α-cristobalite SiO2(101) surface with 4.9 single silanol groups per nm², band of the Mo-Cl stretch of Cl bonded to Mo (one mode per cell) at the reacting site after the step O-MoCl3(OH)* + H2O → O-MoCl2(OH)2* + HCl (earlier: MoCl5 binds at O-H and loses Cl as HCl, then H2O replaces the grafted group's Cl with OH, releasing HCl), A_cell = 1.6 nm²; r²SCAN+rVV10 (remark: such values missed their lab check in r2SCAN+rVV10; the product may have lower forms); ν̃_harm: 408 1/cm; ν̃_harm with H replaced by ²H: 412 1/cm
β-Si3N4(10-10) surface terminated with 4.5 NH2 and 4.5 NH per nm², band of the antisymmetric N-H stretch of weakly hydrogen-bonded NH2 bonded to Si (one mode per cell) at the reacting site after the step N-H* + Hf(NMe2)4 → N-Hf(NMe2)3* + HNMe2, A_cell = 1.3 nm²; r²SCAN+rVV10 (remark: such values missed their lab check in r2SCAN+rVV10; the product may have lower forms); ν̃_harm: 3520 1/cm; ν̃_harm with H replaced by ²H: 2588 1/cm